DFT results

formula; symmetry; case; functional; remark; ΔE_sub [eV]
4Hb-TaS2; -; rhodium at the tantalum position (site 1 of 2), 1 of 12 replaced; HSE06+D3(BJ); doubtful: the cells may differ in a second way, such as a distortion that only some of them made, so their differences needn't come from the stated change; 1.64
Ga2Al4AsSb5; C2; Te substituting for Sb (site 2 of 5), 1 in 15; HSE06; doubtful; 0.43
ScCu4In; F-43m; silver at the copper position, 1 of 16 replaced; PBEsol; -; 0.40
K2B2S7; P-1; Ba substituting for K, 1 in 8; BLYP+D3(BJ); doubtful: it includes the strain energy of another functional's geometry; -1.29
MoCr7; R-3m; V substituting for Cr (site 3 of 3), 1 in 28; PET-OMat-S (machine-learned potential); -; -0.36
MnFe6Ga; P-6m2; aluminum at the iron position (site 2 of 2), 1 of 18 replaced; PBEsol; doubtful; -0.26
zeta-Cu10Sn3; P6_3/m; cadmium at the tin position, 1 of 6 replaced; r2SCAN; doubtful; -0.12
Ti3SiO8; P2/m; aluminum at the silicon position, 1 of 4 replaced; PET-OMat-S (machine-learned potential); -; -0.06
SrCuInS3; Cmcm; I substituting for S (5-fold site), 1 in 18; HSE06; doubtful: it includes the strain energy of another functional's geometry; 1.20
Ag3Cu4; I4/mmm; cadmium at the silver position (12-fold site), 1 of 15 replaced; HSE06; -; -0.28
rock-salt InSe; Fm-3m; Lu substituting for In, 1 in 16; PET-OMat-S (machine-learned potential); -; -2.78
La5Sn3O; P6_3/mcm; bismuth at the tin position, 1 of 12 replaced; r2SCAN; doubtful: it includes the strain energy of another functional's geometry; -0.51
TiFe6Sn6; P6/mmm; antimony at the tin position (site 1 of 3), 1 of 18 replaced; r2SCAN; not the ground state; 0.12
Ba2CuO3; Immm; nitrogen at the oxygen position (next to 2 Cu), 1 of 15 replaced; LDA; doubtful: it includes the strain energy of another functional's geometry; 4.17
Hf2ZrTiSe8; P1; Sb substituting for Se (site 4 of 8), 1 in 16; r²SCAN+D3(BJ); -; 2.73
Lu2ZnO4; C2/m; erbium at the lutetium position (site 2 of 2), 1 of 8 replaced; MACE-MPA-0 (machine-learned potential); -; 0.14